Simulation summary

DFT-HSE06 gives Li2BiNbO6 [R-3] a computed Eg^dir of 2.779 eV.
rigid-ion Morse (force field) predicts that ordered Ba₀.₅Sr₀.₅TiO₃ [Pm, #6] (ε_[010] = +0.75%, uniaxial) (remark: doubtful) has a strain-induced change in total energy of 0.313 meV atom⁻¹ and a σ_uniaxial (tensile > 0) of 1.060 GPa.
DFT-PBEsol predicts that VSiO₄ [I4₁md, #109] has an elastic stiffness constant C44 of 162.3 GPa, a Poisson's ratio from the Hill-averaged bulk and shear moduli of 0.272, a polycrystalline longitudinal elastic wave velocity vl of 10.19 km s⁻¹, a polycrystalline shear wave velocity of 5.705 km s⁻¹ and a Debye temperature from elastic wave velocities of 918.1 K.
r2SCAN+rVV10 predicts that bismuth iron oxide (BiFeO₃) [P4mm, #99] (at 2 gigapascals) has a net magnetization of 0.00 μB per atom. Measurements on BiFeO3 (perovskite) find a saturation moment per atom of 0.01 μB (in a saturating field, 5 K, weak ferromagnetism of canted antiferromagnet, epitaxial film, SQUID magnetometry).
DFT-PBEsol predicts that InCu7O4 [C2/m] (+0.75% biaxial strain in the (001) plane) has a strain-induced change in total energy of 0.172 meV atom⁻¹ and an average in-plane normal stress (+ tensile, − compressive) of 0.267 GPa.
PBE+U predicts that LuTeVO₆ [P-31c, #163] has a net magnetization of 0.00 μB per atom.
PET-OMat-S (machine-learned potential) predicts that FeCoB2 [Pmn21] has a bulk modulus B0 of 275 GPa.
DFT (LDA) predicts that ordered GaSe₀.₅S₀.₅ [P3m1, #156] (ε_[1-100] = -1%, uniaxial) has a computed band-gap energy of 0.90 eV.